compound, system, functional, remark, "ΔE_seg (bulk Ru substitutional reference, negative = exothermic segregation) [eV]"
hcp-Ru STGB (11-23)[1-100] with Ag solute, "substituting for Ru 0.6 Å from the boundary plane, one solute atom per 0.83 nm²", r²SCAN, this method missed its lab check, -0.80